Computed values

PBEsol gives monoclinic Mg2HgTe3 (Cc) a formation enthalpy of -0.59 eV per atom.
r²SCAN+D3(BJ) predicts that trigonal CsMgRhCl6 (P312) has a static dielectric constant of 5.2.